Crystal & Symmetry & System & Method & Remark & Total magnetic moment per atom [Bohr magnetons per atom] \\
\hline
W2VHfO10 & Cm & - & SCAN+rVV10 & - & 0.05 \\
VCsS3 & - & film, in (100) orientation,, ~10 Å thick, indexed on the ordered crystal's axes, outermost S replaced by O & MS1 & - & 0.10 \\
PuOF & P4/nmm & - & r2SCAN+SOC & - & 1.62 \\
Ni3Rh2 & R-3m & (10-11)-oriented surface, 8.9 Å thick film & r2SCAN & - & 0.83 \\
PtCo3Al4 & Im-3m & - & PBEsol & - & 0.16 \\
NiInO3 & R3c & (11-20)-oriented surface, 7.8 Å thick film & HSE06 & - & 0.20 \\
Ni4Au3 & I4/mmm & (100) surface, 6.9 Å film & BEEF-vdW & - & 0.34 \\
ZnAu2Mn & - & film, in (110) orientation,, thickness ~9 Å, Ag replacing the outermost Au atoms & r2SCAN & - & 1.13 \\
FeCo5 & Cmmm & - & PBEsol & - & 1.75 \\
ZnFe & P4/mmm & (110)-oriented surface, 5.4 Å thick film & r2SCAN+rVV10 & - & 1.30 \\
Mn2GaGe & I4mm & - & r2SCAN & doubtful & 0.25 \\
Ni7Co4Fe & P-1 & - & HSE06 & - & 1.37 \\
CuSO4 & P21/m & sheet, 3 layers & PBEsol+D3 & not the ground state & 0.00 \\
Fe4Mo & I4/m & (100)-oriented surface, 9.6 Å thick film & r2SCAN & doubtful & 1.93 \\
CrVTaC2 & R3m & (11-20)-oriented surface, 5.9 Å thick film & PBEsol & - & 0.18 \\
FeTlRb2O4 & I-4 & - & HSE06 & not the ground state & 0.62 \\